ScP$_{5}$ in #11 by an independent-particle absorption spectrum (r²SCAN, shifted to G0W0's gap) → α at λ = 1064 nm 0.92 per μm, Δn at 1064 nm 0.345, index of refraction n for 1064 nm light 3.96, calculated blueshift of the optical absorption onset from the electronic band gap 0.46 eV
NaNbTe2 in R3m, gap: HSE06, wavelength: 1064, thickness: 500 by an independent-particle absorption spectrum (r²SCAN+rVV10, shifted to HSE06's gap) (remark: on HSE06's gap) → α at λ = 1064 nm 0.00 per μm, photovoltaic efficiency limit for an absorber thickness of 500 nm 21.6 %, index of refraction n for 1064 nm light 4.67, Δn at 1064 nm 2.046